First-principles data

DSH run on LiHf2N3 in P-3m1 finished: theoretical band gap = 3.09 eV